| Crystal | Space group | Case | Method | Remark | Result |
|---|---|---|---|---|---|
| ordered PtGe0.5Si0.5 | P21/m, No. 11 | - | DFT (PBE) | - | density of states within about 0.2 eV of the Fermi level 0.271 states/eV per atom |
| VPtSi | F-43m, No. 216 | at the lattice parameters of VNiSi | DFT (PBEsol) | - | density of states within about 0.2 eV of the Fermi level 0.769 states/eV per atom; mean Fermi velocity 2.409 10⁵ m/s; spin polarisation near the Fermi level 35.41 %; shear modulus (Hill average) 53.51 GPa; Young's modulus (Hill average) 153.3 GPa; elastic constant C11 428.2 GPa |
| Co2SSb2O | Pm, No. 6 | ε_biax = +1.5% in the (010) plane, all other strains zero | DFT (PBEsol) | doubtful | density of states within about 0.2 eV of the Fermi level 0.264 states/eV per atom |
| beta-Ti | - | pressure: 3 GPa | DFT (PBEsol) | - | density of states within about 0.2 eV of the Fermi level 2.087 states/eV per atom; mean Fermi velocity 3.185 10⁵ m/s |
| InScO3 | R3m, No. 160 | - | vdW-DF-C09 | doubtful | density of states within about 0.2 eV of the Fermi level 0.089 states/eV per atom |
| A15 Cr3Pt | Pm-3n, No. 223 | P42/mmc before relaxation | rVV10 | - | density of states within about 0.2 eV of the Fermi level 1.603 states/eV per atom; energy relative to the P63/mmc structure 8.11 meV/atom |
| Si2CGe | P3m1, No. 156 | - | DFT (PBEsol) | - | density of states within about 0.2 eV of the Fermi level 0.200 states/eV per atom |
| Fe3Pt2Ni5 | C2/m, No. 12 | - | DFT-LDA | - | density of states within about 0.2 eV of the Fermi level 1.159 states/eV per atom; spin polarisation near the Fermi level -66.08 %; largest spin moment on one atom 2.784 μB |
| Hf4AuCu | C2/m, No. 12 | biaxially strained by -1% in the (001) plane | PBEsol+SOC | - | density of states within about 0.2 eV of the Fermi level 0.509 states/eV per atom |
| InB2N2Sb | P3m1, No. 156 | pressure: 3 GPa | rev-vdW-DF2 | - | density of states within about 0.2 eV of the Fermi level 0.129 states/eV per atom |
| ordered Ba0.5Sr0.5TaO3 | Imm2, No. 44 | at the lattice parameters of BaSrRu2O6 | PW91 | - | density of states within about 0.2 eV of the Fermi level 0.199 states/eV per atom |
| Ba2PNbO6 | P4/mmm, No. 123 | - | DFT (PBEsol) | - | density of states within about 0.2 eV of the Fermi level 0.063 states/eV per atom |
| Ag3Cu3Sn2 | Pmm2, No. 25 | biaxially strained by -0.75% in the (001) plane | DFT-LDA | - | density of states within about 0.2 eV of the Fermi level 0.270 states/eV per atom |
| NbWSSe3 | P3m1, No. 156 | biaxially strained by +1% in the (0001) plane | r²SCAN+rVV10 | - | density of states within about 0.2 eV of the Fermi level 0.436 states/eV per atom |
| MoReS2Te2 | - | sheet, -1.2% uniaxial strain along a shortest lattice vector | DFT (PBEsol) | - | density of states within about 0.2 eV of the Fermi level 0.451 states/eV per atom; energy relative to the unstrained cell 1.553 meV/atom; uniaxial stress, positive in tension -1.329 N/m |
| LaRh5 | P6/mmm, No. 191 | - | LAK | - | density of states within about 0.2 eV of the Fermi level 1.032 states/eV per atom |